First-principles data

| Crystal | Theory | Frequency of the lowest Γ-point optical mode (negative values denote imaginary frequencies) [1/cm] |
|---|---|---|
| hexagonal close-packed lutetium | DFT (PBE) | 67.94 |